Calculated properties

Q: What does r²SCAN+rVV10 give for a NO₂(111) slab [Pnma, No. 62] (remark: perhaps lowered by a distortion)?
A: The E_surf is 0.20 J m⁻².

Q: What does r2SCAN give for an Ag₂BeSiO₄(112) slab [I4̄, No. 82]?
A: The E_surf is 0.89 J m⁻².

Q: What does r2SCAN give for a K₃BaNb₄O₁₂(211) slab [Im3̄m, No. 229]?
A: The E_surf is 1.01 J m⁻².

Q: What does r2SCAN give for a VMn₂C(001) slab [Pnma, No. 62]?
A: The E_surf is 2.47 J m⁻².

Task: estimate the r2SCAN result for a BaCdPF(0001) slab [P6₃mc, No. 186] (remark: may be polar).
Answer: E_surf 0.40 J m⁻²

Task: estimate the r2SCAN result for a Sc₃Fe₂RuGa₉(101) slab [P4/mmm, No. 123].
Answer: E_surf 1.33 J m⁻²

Task: estimate the r²SCAN+rVV10 result for a Ca₂SnS₄(110) slab [Fd3̄m, No. 227].
Answer: E_surf 0.74 J m⁻²

Q: What does r2SCAN give for the (10-10) surface of Mn5Ge3C [P63/mcm]?
A: The E_surf is 1.21 J m⁻².

Task: estimate the r2SCAN result for the (100) surface of Ni3Pt4 [Immm].
Answer: E_surf 2.20 J m⁻²

Task: estimate the r2SCAN result for a Ho₂Rh₃Ge₅(121) slab [Ibam, No. 72].
Answer: E_surf 1.29 J m⁻²

Q: What does r²SCAN+rVV10 give for a NbFe₂(110) slab [Fd3̄m, No. 227]?
A: The E_surf is 3.02 J m⁻².

Task: estimate the r2SCAN result for a Na₂MgIn₇(111) slab [P4̄m2, No. 115] (remark: perhaps lowered by a distortion).
Answer: E_surf 0.54 J m⁻²

Task: estimate the r2SCAN result for the (011) surface of CoPd5Si2 [P21/m].
Answer: E_surf 1.52 J m⁻²

Q: What does r²SCAN+U give for a Ca₃FeRhO₆(123̄2) slab [R3̄c, No. 167]?
A: The E_surf is 1.28 J m⁻².

Q: What does r²SCAN+rVV10 give for an As₄Te₄(110) slab [P2₁/c, No. 14]?
A: The E_surf is 0.20 J m⁻².

Task: estimate the r2SCAN result for a Nb₉PdAs₇(101̄0) slab [P6̄, No. 174].
Answer: E_surf 1.71 J m⁻²